{"compound": "Fe₆Al₃VSi₂", "space_group": "#65", "method": "hybrid DFT (HSE06)", "bulk elastic modulus [GPa]": 242}
{"compound": "Ca2PtIn", "space_group": "P4/mmm", "method": "PET-MAD-S 1.6 (machine-learned potential)", "bulk elastic modulus [GPa]": 50}
{"compound": "B2 ScRu", "method": "DFT (PBEsol)", "bulk elastic modulus [GPa]": 157}
{"compound": "TiAl2Si2", "space_group": "P-3m1", "method": "DFT (PBEsol)", "bulk elastic modulus [GPa]": 99}
{"compound": "Pb4Si3C", "space_group": "P3m1", "method": "hybrid DFT (HSE06)", "bulk elastic modulus [GPa]": 55}
{"compound": "ordered RbNaS₀.₅Te₀.₅", "space_group": "#99", "method": "PET-OMat-S (machine-learned potential)", "bulk elastic modulus [GPa]": 18}
{"compound": "MgSnF₆ (magnesium hexafluorostannate)", "space_group": "#225", "method": "PET-MAD-S 1.6 (machine-learned potential)", "bulk elastic modulus [GPa]": 81}
{"compound": "In₂Ga₂Al₂SbAs₅", "space_group": "#1", "method": "MACE-MPA-0 (machine-learned potential)", "bulk elastic modulus [GPa]": 58}